formula & symmetry & case & theory & specific surface energy [J/m2] \\
\hline
BaMg2Ge2(100) surface & I4/mmm & 4.6-Å-thick slab & DFT-PBEsol & 0.82 \\